First-principles data

the gas-phase dissociative ionization e⁻ + ZrCl3(NHMe) → ZrCl2(NHMe)⁺ + Cl + 2 e⁻
functional: CCSD(T)//ωB97X-D3(BJ)
remark: not checked against measurements
thermochemical onset at 0 K: 11.94 eV

gas-phase dissociative ionization e⁻ + Ni(EtCp)(OH) → Ni(OH) + EtCp⁺ + 2 e⁻
functional: B2GP-PLYP-D3(BJ)//ωB97X-D3(BJ)
remark: not checked against measurements; spin-contaminated; an electronic state is unsure; a ground state's spin is unsure
thermochemical onset at 0 K: 11.60 eV

decomposition of chemisorbed or physisorbed OSiO to surface-bound SiO and O on Ni/Si-terminated NiSi(111)
functional: harmonic transition-state theory on r²SCAN+rVV10//rev-vdW-DF2
remark: the same calculation in rev-vdW-DF2 missed its lab check on barriers; the barrier may be too low, as DFT didn't follow the whole path
log10 kf(200 °C) in s⁻¹: 7.6
log10 kf(300 °C) in s⁻¹: 8.5
log10 kf(400 °C) in s⁻¹: 9.1
base-10 logarithm of the per-site reverse rate constant in s⁻¹ at 300 °C and unit coverages: 4.5

a-In-Zn-O (cation ratio In:Zn = 2:1), In atom (bonded to 5 O; 2.62 Å from the defect) at interstitial H (charge +1; as a hydroxyl; nearest metals Zn at 2.4 Å, Zn at 2.5 Å, In at 2.6 Å, In at 2.7 Å and In at 2.9 Å)
functional: LAK on r²SCAN geometries
remark: such values missed their lab check, which had only other elements; a learned potential made the glass
¹¹⁵In NQCC (C_Q): 192 MHz